First-principles data

adsorbed SiH3N(CH3)2 on the silicon-terminated (111) surface of C54-phase TiSi2 already bearing 17.6 titanium adatoms per square nanometer, surface cell area 1.36 nm² by rev-vdW-DF2 (remark: the program warned about an electronic state; an adsorbed state may be short-lived; it may split as it lands) -> closest N(ads)–Ti(surf) contact 2.15 angstrom, closest Si(ads)–Ti(surf) contact 2.59 angstrom, closest H(ads)–Ti(surf) contact 1.97 angstrom, longest intra-adsorbate C-N bond length 1.47 angstrom, N-Si bond length of the adsorbed species 1.93 angstrom, longest intra-adsorbate Si-H bond length 1.81 angstrom
N2H4/TiN(111) (Ti-terminated, clean), adsorbed without dissociation, 1.08/nm² by r²SCAN+rVV10 (remark: the slab's magnetism is unchecked; the slab's magnetism is probably much exaggerated; at best metastable, as a reacted form is lower in r2SCAN+rVV10) -> shortest bond length between an N atom of the adsorbate and an Ti atom of the surface 2.22 angstrom, largest change in d(N–N) from the free to the adsorbed molecule 0.058 angstrom, maximum adsorption-induced N–H bond length change 0.025 angstrom